When a Ga atom (bonded to 4 O; 3.99 Å from the defect) (the higher in coupling of 2 such) at an O vacancy (charge 0; the missing O was bonded to 1 In, 1 Ga and 2 Zn; nearest metals Ga at 1.8 Å, In at 2.3 Å, Zn at 2.5 Å, Zn at 2.5 Å and Zn at 3.2 Å) in am-InGaZnO₄ is calculated with r2SCAN (remark: such values missed their lab check; a learned potential made the glass), the C_Q(⁷¹Ga) is 18.6 MHz and the quadrupolar asymmetry is 0.32.